First-principles data

r²SCAN+SOC predicts that CaIn₂SnO₆ [No. 146] has a volume of 13.0 Å³/atom. HSE06 predicts that TaNb2Mo3Al2 [C2] has a volume of 16.1 Å³/atom. LDA predicts that ZrNiP [No. 194] has a volume of 14.1 Å³/atom. HSE06 gives La₄AlPt₃Ge₄ [No. 5] a volume of 23.2 Å³/atom. r2SCAN gives CsRbLu2O4 [P-6m2] a volume of 16.9 Å³/atom. r²SCAN+rVV10 gives Cs₂BaMnBr₆ [No. 164] a volume of 39.5 Å³/atom. PBEsol predicts that TaIrCoAl [No. 99] has a volume of 13.5 Å³/atom. PBEsol gives InAl₃As₄ [No. 6] a volume of 24.1 Å³/atom. rVV10 predicts that SnNI [No. 129] has a volume of 23.8 Å³/atom. rev-vdW-DF2 predicts that LaHfPt₂Ge₂ [No. 164] has a volume of 19.9 Å³/atom. PET-OMAD-S+D3(BJ) (machine-learned potential) predicts that BeCdHgTe₃ [No. 8] has a volume of 28.6 Å³/atom. PBEsol predicts that FeNiZn2 [P4/mmm] has a volume of 11.8 Å³/atom.